compound; case; method; remark; result
amorphous Ga-Zn oxide (Ga:Zn = 2:1); "O atom (bonded to 1 Ga and 3 Zn; 3.19 Å from the defect) at an O vacancy holding one H (charge -1; as H on metal; the missing O was bonded to 2 Ga and 2 Zn; nearest metals Ga at 1.1 Å, Ga at 1.7 Å, Zn at 2.5 Å, Ga at 3.2 Å and Zn at 3.4 Å)"; LAK on r2SCAN geometries; "such values missed their lab check; a learned potential made the glass; metals trap two of the electrons, and in HSE06 such forms are almost never as stable as charge +1; includes a lasting rearrangement of the glass"; quadrupole coupling C_Q of ¹⁷O 3.61 MHz
amorphous In-Ga-Zn oxide (In:Ga:Zn = 2:1:2); "O atom (neighbours In at 2.11 Å (which has 6 O), In at 2.11 Å (6 O), In at 2.14 Å (5 O); 3.44 Å from the defect) at interstitial H (charge -1; as H on metal; nearest metals In at 1.9 Å, In at 2.0 Å, Zn at 3.1 Å, Zn at 3.2 Å and In at 3.3 Å)"; r2SCAN meta-GGA; "such values missed their lab check; a learned potential made the glass; the structure isn't a minimum in HSE06; usually not the lowest form at this charge"; "quadrupole coupling C_Q of ¹⁷O 4.73 MHz; field-gradient asymmetry η 0.17"
melt-quenched amorphous InGaZnO4 (quench rate 3 K/ps); "O atom (bonded to 1 In and 2 Ga; 3.04 Å from the defect) at an O vacancy holding one H (charge +1; as H on metal; the missing O was bonded to 1 In, 1 Ga and 1 Zn; nearest metals In at 1.7 Å, Ga at 2.1 Å, Zn at 2.2 Å, Zn at 2.8 Å and Ga at 3.0 Å)"; r2SCAN meta-GGA; "such values missed their lab check; a learned potential made the glass"; "quadrupole coupling C_Q of ¹⁷O 4.63 MHz; field-gradient asymmetry η 0.68"
non-crystalline In–Ga–Zn oxide with [In]:[Ga]:[Zn] = 4:1:1; "O atom (bonded to 2 In and 1 Ga; 3.59 Å from the defect) at interstitial H (charge -1; as a hydroxyl; nearest metals Ga at 2.3 Å, In at 2.4 Å, In at 2.6 Å, Zn at 2.7 Å and In at 2.7 Å)"; LAK on r2SCAN geometries; "such values missed their lab check; a learned potential made the glass; metals trap two of the electrons, and in HSE06 such forms are almost never as stable as charge +1"; quadrupole coupling C_Q of ¹⁷O 5.16 MHz
non-crystalline In–Ga–Zn oxide with [In]:[Ga]:[Zn] = 2:1:3; "O atom (bonded to 3 In and 2 Zn; 2.66 Å from the defect) at interstitial H (charge -1; as H on metal; nearest metals In at 1.8 Å, In at 2.5 Å, In at 2.9 Å, In at 3.2 Å and Zn at 3.3 Å)"; r2SCAN meta-GGA; "such values missed their lab check; a learned potential made the glass; usually not the lowest form at this charge"; "quadrupole coupling C_Q of ¹⁷O 1.41 MHz; field-gradient asymmetry η 0.76"
non-crystalline In–Ga–Zn oxide with [In]:[Ga]:[Zn] = 4:2:3; O atom (bonded to 3 In at 2.06 to 2.12 Å), defect-free, quenched sample 4; LAK on r2SCAN geometries; "such values missed their lab check; a learned potential made the glass"; quadrupole coupling C_Q of ¹⁷O 4.80 MHz
amorphous Ga-Zn mixed oxide with a molar Ga-to-Zn ratio of 1:2; "O atom (bonded to 2 Ga and 1 Zn; 3.40 Å from the defect) at an O vacancy (charge 0; the missing O was bonded to 1 Ga and 2 Zn; nearest metals Ga at 1.5 Å, Zn at 1.6 Å, Zn at 2.0 Å, Ga at 3.1 Å and Zn at 3.6 Å)"; HSE06 on r2SCAN geometries; "such values missed their lab check; a learned potential made the glass; the sign means little, as η is near 1"; quadrupole coupling C_Q of ¹⁷O 3.59 MHz
non-crystalline In–Ga–Zn oxide with [In]:[Ga]:[Zn] = 1:3:2; "O atom (bonded to 1 In, 1 Ga and 1 Zn; 2.92 Å from the defect) at interstitial H (charge -1; as H on metal; nearest metals Zn at 1.7 Å, Zn at 1.7 Å, Zn at 2.4 Å, Zn at 3.1 Å and In at 3.1 Å)"; LAK on r2SCAN geometries; "such values missed their lab check; a learned potential made the glass; usually not the lowest form at this charge"; quadrupole coupling C_Q of ¹⁷O 3.73 MHz
amorphous In-Ga-Zn oxide (In:Ga:Zn = 3:1:2); O atom (bonded to 2 In and 1 Zn at 1.92 to 2.15 Å), defect-free, quenched sample 4; HSE06 on r2SCAN geometries; "such values missed their lab check; a learned potential made the glass; the sign means little, as η is near 1"; quadrupole coupling C_Q of ¹⁷O -5.18 MHz
amorphous In-Zn mixed oxide with a molar In-to-Zn ratio of 1:3; "O atom (bonded to 1 In and 3 Zn; 2.92 Å from the defect) at interstitial H (charge -1; as H on metal; nearest metals Zn at 1.7 Å, Zn at 1.7 Å, Zn at 2.9 Å, In at 2.9 Å and Zn at 3.1 Å)"; LAK on r2SCAN geometries; "such values missed their lab check; a learned potential made the glass; usually not the lowest form at this charge"; quadrupole coupling C_Q of ¹⁷O 1.97 MHz
non-crystalline In–Ga–Zn oxide with [In]:[Ga]:[Zn] = 1:2:1; O atom (bonded to 2 Ga and 1 Zn at 1.82 to 2.00 Å), defect-free, quenched sample 4; HSE06 on r2SCAN geometries; "such values missed their lab check; a learned potential made the glass"; quadrupole coupling C_Q of ¹⁷O 5.45 MHz
non-crystalline In–Ga–Zn oxide with [In]:[Ga]:[Zn] = 2:3:1; "O atom (bonded to 1 In, 1 Ga and 1 Zn; 3.63 Å from the defect) at interstitial H (charge +1; as a hydroxyl; nearest metals Ga at 2.6 Å, Zn at 2.6 Å, Ga at 2.6 Å, Ga at 2.9 Å and Ga at 3.3 Å)"; LAK on r2SCAN geometries; "such values missed their lab check; a learned potential made the glass"; quadrupole coupling C_Q of ¹⁷O -4.95 MHz
non-crystalline In–Ga–Zn oxide with [In]:[Ga]:[Zn] = 5:1:3; "O atom (bonded to 4 In; to 3 In without the defect; 3.86 Å from the defect) at an O vacancy holding two H (charge +2; as one H on metal and a hydroxyl; the missing O was bonded to 2 In and 1 Zn; nearest metals In at 2.0 Å, In at 2.1 Å, Zn at 2.3 Å, In at 3.2 Å and Zn at 3.3 Å)"; r2SCAN meta-GGA; "such values missed their lab check; a learned potential made the glass"; "quadrupole coupling C_Q of ¹⁷O 2.04 MHz; field-gradient asymmetry η 0.33"
amorphous In-Ga oxide (In:Ga = 3:1); O atom (bonded to 2 In and 1 Ga at 1.83 to 2.15 Å), defect-free, quenched sample 3; r2SCAN meta-GGA; "such values missed their lab check; a learned potential made the glass"; "quadrupole coupling C_Q of ¹⁷O 4.52 MHz; field-gradient asymmetry η 0.25"
amorphous In-Ga-Zn oxide (In:Ga:Zn = 5:1:6); O atom (bonded to 2 In and 2 Zn at 1.99 to 2.29 Å), defect-free, quenched sample 1; r2SCAN meta-GGA; "such values missed their lab check; a learned potential made the glass"; "quadrupole coupling C_Q of ¹⁷O -2.67 MHz; field-gradient asymmetry η 0.46"
non-crystalline In–Ga–Zn oxide with [In]:[Ga]:[Zn] = 2:1:1; "O atom (bonded to 2 In, 1 Ga and 1 Zn; 3.03 Å from the defect) at interstitial H (charge +1; as a hydroxyl; nearest metals Zn at 2.5 Å, In at 2.6 Å, In at 2.7 Å, In at 2.9 Å and In at 3.2 Å)"; LAK on r2SCAN geometries; "such values missed their lab check; a learned potential made the glass"; quadrupole coupling C_Q of ¹⁷O 3.63 MHz